When VNiPt4 (C2/m) is calculated with r2SCAN, the number of electrons in occupied 3d states per V atom is 3.8, the V 3d-band center vs. EF (occupied states) is -2.33 eV, the number of electrons in occupied 3d states per Ni atom is 8.7, the Ni 3d-band center vs. EF (occupied states) is -2.00 eV, the number of electrons in occupied 5d states per Pt atom is 8.9 and the Pt 5d-band center vs. EF (occupied states) is -3.72 eV.
When Mn2Ni3Ge (R-3m, No. 166) is calculated with r2SCAN, the number of electrons in occupied 4p states per Ge atom is 3.3 and the Ge 4p-band center vs. EF (occupied states) is -4.74 eV.
We ran r2SCAN on Hf4CoSi (I422, No. 97) and found that its number of electrons in occupied 5d states per Hf atom is 3.1, its Hf 5d-band center vs. EF (occupied states) is -1.79 eV, its number of electrons in occupied 3d states per Co atom is 7.8, its Co 3d-band center vs. EF (occupied states) is -2.23 eV, its number of electrons in occupied 3p states per Si atom is 3.1 and its Si 3p-band center vs. EF (occupied states) is -3.25 eV.
We ran r2SCAN on ScAuIn (P-62c) and found that its number of electrons in occupied 3d states per Sc atom is 1.8, its Sc 3d-band center vs. EF (occupied states) is -2.01 eV, its number of electrons in occupied 5d states per Au atom is 9.5, its Au 5d-band center vs. EF (occupied states) is -5.31 eV, its number of electrons in occupied 5s states per In atom is 1.2 and its In 5s-band center vs. EF (occupied states) is -6.13 eV.
We ran r²SCAN+U on BaLa2CrO5 (Immm) and found that its number of electrons in occupied 3d states per Cr atom is 4.4, its occupied Cr 3d band center relative to the valence band maximum is -2.27 eV, its number of electrons in occupied 2p states per O atom is 4.9 and its occupied O 2p band center relative to the valence band maximum is -4.45 eV.
We ran r²SCAN+U on CdPuF5 (C2/c) and found that its number of electrons in occupied 4d states per Cd atom is 9.9, its occupied Cd 4d band center relative to the valence band maximum is -8.05 eV, its number of electrons in occupied 6d states per Pu atom is 0.9, its occupied Pu 6d band center relative to the valence band maximum is -5.61 eV, its number of electrons in occupied 5f states per Pu atom is 5.2 and its occupied Pu 5f band center relative to the valence band maximum is -0.41 eV.
We ran r2SCAN on Ti6WAl3 (P21/m, No. 11) and found that its number of electrons in occupied 3d states per Ti atom is 2.9, its Ti 3d-band center vs. EF (occupied states) is -1.44 eV, its number of electrons in occupied 5d states per W atom is 5.2, its W 5d-band center vs. EF (occupied states) is -1.78 eV, its number of electrons in occupied 3p states per Al atom is 2.5 and its Al 3p-band center vs. EF (occupied states) is -2.60 eV.
When LaYRhIr (F-43m, No. 216) is calculated with r2SCAN, the number of electrons in occupied 5d states per La atom is 2.3, the La 5d-band center vs. EF (occupied states) is -2.68 eV, the number of electrons in occupied 4f states per La atom is 0.2, the La 4f-band center vs. EF (occupied states) is -1.93 eV, the number of electrons in occupied 4d states per Y atom is 1.9 and the Y 4d-band center vs. EF (occupied states) is -2.43 eV.
We ran r2SCAN on Cr6NiIr5 (Immm) and found that its number of electrons in occupied 3d states per Cr atom is 5.0, its Cr 3d-band center vs. EF (occupied states) is -2.04 eV, its number of electrons in occupied 3d states per Ni atom is 8.8, its Ni 3d-band center vs. EF (occupied states) is -1.99 eV, its number of electrons in occupied 5d states per Ir atom is 7.9 and its Ir 5d-band center vs. EF (occupied states) is -3.28 eV.
When Y5Ge2Sb2 (Cmce, No. 64) is calculated with r²SCAN+rVV10, the number of electrons in occupied 5s states per Sb atom is 1.5, the Sb 5s-band center vs. EF (occupied states) is -9.79 eV, the number of electrons in occupied 5p states per Sb atom is 3.9 and the Sb 5p-band center vs. EF (occupied states) is -2.95 eV.
We ran r2SCAN on LaMgCu4Al2 (R-3m) and found that its number of electrons in occupied 3p states per Al atom is 2.9 and its Al 3p-band center vs. EF (occupied states) is -2.83 eV.
When La2ScAl (P21/m) is calculated with r2SCAN, the number of electrons in occupied 3p states per Al atom is 2.3 and the Al 3p-band center vs. EF (occupied states) is -1.48 eV.